Within DFT (r2SCAN), the perfect 0° (screw) dislocation in InP (F-43m) (Burgers vector 1/2⟨110⟩, line along ⟨110⟩, core structure: glide set, reconstructed with a double period, dipole array with cores 20 Å apart) (remark: the same calculation in HSE06 missed its lab check) is found to have a topmost filled level measured from the top of the bulk valence band, at a bulk gap of 1.03 eV of 0.13 eV and a lowest unoccupied level relative to the bulk VBM (bulk band gap 1.03 eV) of 0.93 eV.